| formula | symmetry | case | method | remark | result |
|---|---|---|---|---|---|
| F interstitial in amorphous In-Ga-O (In:Ga = 1:1) | - | site where it relaxes to a fluoride ion in the -1 charge state, d(F–In) = 2.18, 2.23, 2.28 Å, EF = EC, μ_F = ½E(F₂) | HSE06 (relaxed in HSE06) | a learned potential made the glass; not checked against measurements; one site in one model | defect formation energy E^f[X^q] for q = -1 -2.86 eV |
| o-phase Hf₀.₅Zr₀.₅O₂(100) on an amorphous Al₂O₃ layer | - | Al atom (bonded to 5 O at 1.79 to 1.90 Å; 2.3 Å from the defect's centre; 0.8 Å into the amorphous Al2O3 from the interface) at an O vacancy (charge -1; spin moment 1 μB; at the interface) in a stack | PBEsol ΔSCF on HSE06 geometries | atoms' shifts narrowly missed their lab check; one small model of the interface; the alloy is an ordered stand-in; the frozen core made Al's shifts 12% off in test molecules | initial-state (IS) core-level shift ΔEIS of Al 2p, with the mean binding energy inside the defect-free amorphous Al₂O₃ taken as zero -0.41 eV; ΔBE(Al 2p), final-state component, w.r.t. avg. BE inside defect-free a-Al₂O₃ -0.43 eV |
| HfZrO₄ | Pc, #7 | manganese-for-hafnium substitution, polar orthorhombic phase, Hf and Zr in alternate (001) planes, charge -1, spin 2, about C1 symmetry, nucleus: Mn with 6 O at 1.93 to 2.44 Å, part of the defect and with the most spin | DD-PBE0 on HSE06 geometries | - | site spin magnetisation (Voronoi-cell integration) 3.837 electrons |
| gaseous allyl | - | name: allyl radical | binary-encounter-Bethe (BEB) theory on G0W0 levels//ωB97X-D3(BJ) | not checked against measurements | Maxwellian EII rate coefficient at kT_e = 2 eV 2.9e-16 m³/s; Maxwellian EII rate coefficient at kT_e = 3 eV 1.9e-15 m³/s; Maxwellian EII rate coefficient at kT_e = 5 eV 1.1e-14 m³/s; Maxwellian EII rate coefficient at kT_e = 10 eV 5.7e-14 m³/s |
| amorphous gallium-zinc oxide (5:1 Ga:Zn) | - | Ga atom (bonded to 5 O; 2.44 Å from the defect) at interstitial H (charge +1; as a hydroxyl; nearest metals Ga at 2.3 Å, Ga at 2.4 Å, Ga at 2.7 Å, Ga at 2.9 Å and Ga at 3.0 Å) | r2SCAN meta-GGA | not checked against measurements; a learned potential made the glass; without the cell's charged background, about 0.2 eV higher per unit of positive charge; with the core hole its sign may differ | Ga 1s BE shift (initial state only) vs. mean Ga BE of the defect-free film 0.12 eV; Ga 1s binding energy shift in the initial-state approximation, relative to the same atom without the defect 0.30 eV |
| β-Ga2O3 | C2/m | Ca on Ga's site next to a vacancy of O, charge +2, spin 1/2, on the Ga site with 4 O at a mean 1.84 Å and the O site with 3 Ga at a mean 1.91 Å, about C1 symmetry, nucleus: O with 2 Ga at 1.90 to 2.06 Å and 1 Ca at 2.34 Å, with the most spin | DD-PBE0 on HSE06 geometries | - | isotropic hyperfine parameter a for ¹⁷O -59.1 MHz; anisotropic part b of the ¹⁷O hyperfine interaction (A∥ = a_iso + 2b) -127 MHz; nuclear quadrupole coupling constant of ¹⁷O -12.8 MHz; site spin magnetisation (Voronoi-cell integration) 0.841 electrons |
| aqueous equilibrium [Au(SO4)(H2O)]⁻ + SO4²⁻ ⇌ [Au(SO4)2]³⁻ + H2O | - | ligand, in any protonation state: sulfate | ωB97M-V/SMD//B3LYP-D4 with no outer waters | this method missed its lab check; the method's mean absolute error on like measurements is 9.3 log units | common logarithm of the equilibrium binding constant at 25 °C 5.5; standard Gibbs free energy change for the reaction at 25 °C -31.1 kJ/mol |
| HCHO(ads) → HCO(ads) + H(ads) on Ru(0001) at a PhEt precoverage of 1.3 nm⁻² | - | 1.59 nm² cell, PhEt: ethylbenzene | harmonic transition-state theory on optB88-vdW//rev-vdW-DF2 | the same calculation in rev-vdW-DF2 missed its lab check on clean surfaces' barriers; any barrier to entering the layer is left out | log10 of the reactive sticking coefficient at 300 °C, neglecting site blocking by the layer 0.0 |
| gas-phase dissociation NbCl5(OMe2) → NbCl5 + Me2O | - | - | PBE0-D3(BJ)//ωB97X-D3(BJ) | not checked against measurements | D_0 0.69 eV |
| c-BN | - | diffusion of interstitial cobalt, path: the lowest for long-range travel, charge +1 | r2SCAN meta-GGA | a rival form or path lies close; not checked against measurements | activation energy for migration under hydrostatic strain, volume change -1.5% 1.564 eV; activation energy for migration under hydrostatic strain, volume change +1.5% 1.435 eV; migration energy at +2% biaxial strain in the (001) plane for the most favorable orientation 1.334 eV; diffusion barrier for the most favourable orientation under uniaxial [110] loading, strain -1% 1.407 eV; diffusion barrier for the most favourable orientation under uniaxial [110] loading, strain +1% 1.411 eV |
| alpha-quartz GeO₂ | - | diffusion of interstitial tin, path: the lowest for long-range travel along one line, charge +4 | DFT (PBEsol) | depends on the cell's size; not checked against measurements | migration energy barrier 0.86 eV |
| Cl-doped wurtzite CdS (P6₃mc) with 6.25% of the S sites replaced by Cl (1.2×10²¹ cm⁻³) | - | neutral dopants in a periodic supercell, lattice constants fixed at the undoped r2SCAN+rVV10 values, without SOC | r2SCAN meta-GGA | not checked against measurements | Fermi energy measured from the bottom of the conduction band for rigid filling of the undoped host bands with as many electrons 1.348 eV; Fermi-level density of states N(EF) for the same number of electrons in rigid host bands 2.3e+21 per eV per cm³ |